Computed values

Pd2Zn (space group I4/mmm), (103) surface
functional: DFT-LDA
surface energy γ: 1.73 J/m2

Ba7Ru2O12 (space group P21212)
functional: HSE
calculated bandgap energy: 2.82 eV